| Compound | Space group | Method | Remark | Result |
|---|---|---|---|---|
| Sc3CoPb3Ge2 | P-62m | LDA | doubtful: it includes the strain energy of another functional's geometry | formation energy -0.3 eV/atom |
| Mn2N | P63/mmc | HSE06 | - | bulk modulus 315 GPa |